Simulation summary

formula & symmetry & theory & result \\
\hline
DyAgGe (dysprosium silver germanide) & #189 & r2SCAN meta-GGA & number of electrons in occupied 5d states per Dy atom 2.2; centroid of the occupied Dy 5d PDOS (E$_F$ = 0) -2.67 eV; number of electrons in occupied 4d states per Ag atom 9.7; centroid of the occupied Ag 4d PDOS (E$_F$ = 0) -5.34 eV; number of electrons in occupied 4s states per Ge atom 1.4; centroid of the occupied Ge 4s PDOS (E$_F$ = 0) -8.88 eV \\
AuPa(PO$_4$)$_2$ & #12 & r2SCAN meta-GGA & number of electrons in occupied 3p states per P atom 1.0; centre of gravity of the occupied P 3p states with respect to the top of the valence band -6.26 eV; number of electrons in occupied 2p states per O atom 4.8; centre of gravity of the occupied O 2p states with respect to the top of the valence band -4.07 eV \\
OsSbSe & #14 & r2SCAN meta-GGA & number of electrons in occupied 4p states per Se atom 4.2; centre of gravity of the occupied Se 4p states with respect to the top of the valence band -4.47 eV \\
intermetallic La$_3$Pd$_2$Zn$_9$ & #71 & r2SCAN meta-GGA & number of electrons in occupied 3d states per Zn atom 10; centroid of the occupied Zn 3d PDOS (E$_F$ = 0) -7.42 eV \\
intermetallic YIrGa$_2$ & #63 & r2SCAN meta-GGA & number of electrons in occupied 4p states per Ga atom 2.2; centroid of the occupied Ga 4p PDOS (E$_F$ = 0) -3.14 eV \\
Cs$_2$AgSbI$_6$ double perovskite & - & r2SCAN+rVV10 & number of electrons in occupied 5p states per Cs atom 6.0; centre of gravity of the occupied Cs 5p states with respect to the top of the valence band -8.39 eV; number of electrons in occupied 4d states per Ag atom 9.8; centre of gravity of the occupied Ag 4d states with respect to the top of the valence band -3.81 eV; number of electrons in occupied 5s states per Sb atom 2.0; centre of gravity of the occupied Sb 5s states with respect to the top of the valence band -8.82 eV \\
Ca$_4$Fe$_3$CrO$_{10}$ (calcium iron chromium oxide) & #14 & r2SCAN+U & number of electrons in occupied 3d states per Fe atom 5.7; centre of gravity of the occupied Fe 3d states with respect to the top of the valence band -6.20 eV; number of electrons in occupied 3d states per Cr atom 4.1; centre of gravity of the occupied Cr 3d states with respect to the top of the valence band -2.51 eV; number of electrons in occupied 2p states per O atom 5.2; centre of gravity of the occupied O 2p states with respect to the top of the valence band -3.34 eV \\
Fr$_2$SiSb$_2$ & #72 & r2SCAN+rVV10 & number of electrons in occupied 3p states per Si atom 2.7; number of electrons in occupied 5s states per Sb atom 1.7; centre of gravity of the occupied Sb 5s states with respect to the top of the valence band -8.70 eV; number of electrons in occupied 5p states per Sb atom 3.9; centre of gravity of the occupied Sb 5p states with respect to the top of the valence band -1.94 eV \\